Calculated properties

At the RPBE on rescaled PBEsol geometries level, a free-standing 1.76 nm thick (100) film of Pt (platinum) [Fm-3m] (thickness 9 ML, temperature 300 K, current direction [011]) (remark: not checked against measurements) shows a ballistic conductance per unit width for a Fermi level shift of -0.2 eV of 38.7 G₀/nm, a ballistic conductance per unit width for a Fermi level shift of -0.1 eV of 37.9 G₀/nm, a ballistic conductance per unit width for a Fermi level shift of +0.1 eV of 32.3 G₀/nm and a ballistic conductance per unit width for a Fermi level shift of +0.2 eV of 29.4 G₀/nm.